Calculated properties

Q: What does LDA give for V$_\text{H}^{0}$ in fcc NbH$_{2}$ (supercell size: 48 atoms, chemical potential limit: Nb-rich) (remark: doubtful: it includes the strain energy of another functional's geometry)?
A: The defect formation enthalpy ΔH$_{f}$ is 0.09 eV.

Q: What does LAK give for a neutral O vacancy (site 2 of 4) in PbTi4P6O24 in R-3 (35-atom cell, from the pure elements) (remark: doubtful: it includes the strain energy of another functional's geometry)?
A: The defect formation enthalpy ΔH$_{f}$ is 4.79 eV.